First-principles data

compound	system	method	remark	average metal–oxygen bond distance for surface O bonded to 3 cations [angstrom]	mean net Bader charge of surface O coordinated to 3 metal atoms [e]	average metal–oxygen bond distance for surface O bonded to 4 cations [angstrom]	mean net Bader charge of surface O coordinated to 4 metal atoms [e]	avg. M–OH bond length (surface OH, bound to 1 cation) [angstrom]	avg. OH Bader charge (at the surface, bound to 1 cation) [e]
a free-standing (111) film of 5 cation layers cut from monoclinic (P21/c) HfO2	with 6 H2O taken up on each face per 49 Å² cell	r2SCAN+rVV10	not checked against measurements	2.10	-1.31	2.17	-1.35	2.16	-0.69